DFT results

surface reaction SiH3I* → SiH2I* + H* over ZrSi2(021), Si-terminated, axes c < a < b / harmonic transition-state theory on r2SCAN+rVV10//rev-vdW-DF2 (remark: the same calculation in rev-vdW-DF2 missed its lab check on barriers; a pose with a barely broken bond is lower) / log10 k_b (s⁻¹ per site, unit coverages) at 300 °C -1.1
H-covered Si(100)-p(2×1) with all dimers doubly occupied (one H per dimer Si), surface Si atom (bonded to 2 Si, and to O and Cl of the adsorbate; 0.6 Å above the adsorbate-free surface's top heavy atom) beside intact adsorbed MoOCl4, areal coverage of 0.85 per square nanometer / PBEsol ΔSCF on r2SCAN+rVV10 geometries (remark: its lab check passed, but had no case like this; partly dissociated, with a bond stretched by over 18%; at best metastable, as a reacted form is lower; a bond of the surface opens) / Si 2p3/2 core ionization energy (relative to the vacuum level of the surface with no adsorbate, calibrated using one experimental peak) 105.68 eV / E_B(Si 2p3/2) − E_B(substrate Si 2p3/2) 1.69 eV
GaN, (F_N–Fe_Ga) defect complex, charge +1, spin 2, about Cs symmetry, nucleus: Ga with 4 N at 1.94 to 1.96 Å, 2.88 Å from the atom with the most spin, mean of 2 alike / PBEsol on HSE06 geometries (remark: the isotropic part lacks core polarization) / isotropic hyperfine parameter a(⁶⁹Ga) 10.5 MHz / dipolar hyperfine coupling T(⁶⁹Ga) (A∥ = A_iso + 2T) 1.18 MHz
C-type Sc2O3, substitutional vanadium on the Sc site, 24d Wyckoff site with 6 oxygen neighbors, average site–O distance 2.12 Å / DD-RSH-CAM (remark: a charge may not be stable; less sure for a partly filled d or f shell; the host's gap may be too wide; this method missed its lab check) / (1-/2-) level relative to the valence band maximum 7.06 eV / (1-/2-) level's depth below the conduction band minimum 0.22 eV
reaction MoCp2Cl2(g) + 4 Zn(C2H5)2(g) → Mo(s) + 2 Zn(C2H5)Cl(g) + 2 Zn(g) + 2 CpH(g) + 6 C2H4(g) + 2 H2(g) / optB88-vdW//rev-vdW-DF2 (remark: this method missed its lab check, putting depositions too far uphill) / ΔE_el for the reaction 4.89 eV / thermodynamic driving force as ΔG of reaction at 200 °C, each gas at 1 bar -1.78 eV / thermodynamic driving force as ΔG of reaction at 300 °C, each gas at 1 bar -3.00 eV / thermodynamic driving force as ΔG of reaction at 400 °C, each gas at 1 bar -4.21 eV
amorphous In-Ga oxide (In:Ga = 1:5), O atom (bonded to 3 Ga at 1.88 to 1.97 Å), defect-free, quenched sample 4 / LAK on r2SCAN geometries (remark: such values missed their lab check; a learned potential made the glass) / ¹⁷O quadrupole coupling constant (C_Q) 4.55 MHz
PbZrO3 (Pbam), Ta on Pb's site, on the 4h site with 8 O neighbours at a mean 2.73 Å / hybrid DFT (HSE06) (remark: this charge state isn't settled) / shortest Ta–O bond length, q = -2 2.06 Å / off-center displacement of Ta (charge state -2) 1.29 Å
zinc-blende GaP (F-43m), O on P's site next to Si on Ga's site, charge +1, spin 1/2, about Cs symmetry, nucleus: O with 1 Si at 1.64 Å and 1 Ga at 2.00 Å, part of the defect, 2.96 Å from the atom with the most spin / hybrid DFT (HSE06) (remark: this charge is never the stable one) / ¹⁷O hyperfine coupling (A_xx + A_yy + A_zz)/3 -149 MHz / anisotropic ¹⁷O hyperfine coupling constant b (A∥ = a + 2b) -4.84 MHz / oxygen-17 quadrupole coupling constant (QCC) -5.43 MHz / asymmetry parameter η 0.33 / net unpaired spin inside the atomic Voronoi polyhedron 0.088 electrons / s-projected spin magnetization within the atom's PAW sphere 0.016 electrons
Re (P63/mmc), free-standing 1.25 nm diameter [2-1-10] nanowire, 23 atoms per repeat / DFT (r2SCAN) / DOS at E_F 0.925 states/(eV atom)
amorphous 1:3:2 indium-gallium-zinc oxide, Ga atom (bonded to 4 O; 2.36 Å from the defect) at an O vacancy (charge +2; the missing O was bonded to 3 Ga; nearest metals Ga at 1.9 Å, Ga at 2.1 Å, Ga at 2.4 Å, Ga at 3.3 Å and Ga at 3.3 Å) / HSE06 on r2SCAN geometries (remark: such values missed their lab check; a learned potential made the glass; includes a lasting rearrangement of the glass) / ⁷¹Ga QCC (C_Q) 18.7 MHz
the aqueous oxidation of the Si-H bond of Si(OSiH3)2(SiH3)-H (a cluster model of silicon's native oxide) by peracetic acid with HF, 3 further explicit waters, etchant at 1 mol/L, its parts already together, multistep oxidation / PBE0-D3(BJ)/SMD//B3LYP-D4 (remark: this method missed its lab check; the change with temperature is unreliable) / log10 k (Eyring, per bond, k in s⁻¹, 80 °C, 1 M preassociated etchant) -1.9
cluster of 2 palladium atoms on a bare (10-10)-oriented wurtzite ZnO substrate, lowest-energy geometry found, no chemical reaction with the support / r2SCAN+rVV10 (remark: this method missed its lab check) / binding energy per atom relative to isolated adatoms (positive = bound) 0.35 eV / dissociation energy for loss of one atom as an isolated adatom 0.70 eV / E_b/n relative to isolated gas-phase atoms (positive = bound) 2.57 eV
O vacancy near the interface of HfO2/SiO2 on Si(110), 0.5 Å into the amorphous SiO2 from interface 1, the upper (110) face of Si against SiO2, total charge +1, reaction: among the atoms of Si-H-Si, a step that breaks Si-H and forms Si-Si and O-H / HISS + transition-state theory with a kT/h prefactor (remark: one path at one site in one model; a more direct path may be much lower; more than one step, with one saddle converged; not checked against measurements) / log10 of the ZPE-corrected forward rate constant in s⁻¹ at 125 °C -6.8 / log10 of the ZPE-corrected forward rate constant in s⁻¹ at 400 °C 1.5
near-interface oxygen vacancy in a-La2O3/a-SiO2, 1.2 Å into the amorphous SiO2 from interface 1, total charge +1, reaction: Si-H-Si → Si-Si + H on a nearby anion / HISS + transition-state theory with a kT/h prefactor (remark: one path at one site in one model; not checked against measurements) / log10 of the ZPE-corrected forward rate constant in s⁻¹ at 125 °C -14.1 / log10 of the ZPE-corrected forward rate constant in s⁻¹ at 400 °C -2.8
reaction Ni(CH2CHCH2)(Cp)* → Ni(Cp)* + CH2CHCH2* on Ni/Si-terminated NiSi(111) precovered with 7.8 Ni per nm², slab area 1.16 × 10⁻¹⁴ cm² per cell / optB88-vdW//rev-vdW-DF2 (remark: the same calculation in rev-vdW-DF2 missed its lab check on clean surfaces' barriers; the barrier may be far too high, as the top wasn't joined to the reactant; a lower path, on which other bonds change too, may exist; no saddle, as the path falls straight to the products) / E_max(proposed path) − E(gas-phase reactant) -3.39 eV
the aqueous cleavage of the Hf-O bond of Hf(OH)3-OTi(OH)3 (a cluster model of doped or mixed HfO2) by HF, 3 further explicit waters, etchant at 1 mol/L, a path on which the metal first binds the new group / r2SCAN-D4/SMD//B3LYP-D4 (remark: this method missed its lab check; includes the metal's uptake of water; the metal may hold too few waters; forms with a further bridge, which can be much lower, were left out) / Gibbs energy of the 2nd intermediate with respect to the infinitely separated reactants at 25 °C (bond retained, new group other than water coordinated to the metal) -79.8 kJ mol⁻¹